DFT results

compound  space group  case  method  remark  result
Mg$_3$Y$_3$CuSi$_2$  P-62m  -  DFT-r2SCAN  -  density of states within about 0.4 eV of the Fermi energy 0.327 states/eV per atom
ZrPS  C2/m  Br dopant on a S site (BrS), 1 in 10  rMS-RPBEl  -  density of states within about 0.4 eV of the Fermi energy 0.150 states/eV per atom
Co$_3$Al$_4$  R-3m  (0001) facet, 19.2 Å film  WC  doubtful: it includes the strain energy of another functional's geometry  surface energy per unit area 1.83 J/m^2
AuCuS$_4$  P2/c  -  DFT-r2SCAN  -  E$_{onset}$ (α = 10 μm⁻¹) 0.765 eV; R(589 nm) 35.84 %; refractive index at 589 nm 1.911; Im(ñ) at 589 nm 1.855; refractive index at 193 nm 2.124; Im(ñ) at 193 nm 1.422